Simulation summary

At the HSE06 level, Nb2NiAl3 (R-3m) shows a volume of 14.7 Å³ per atom.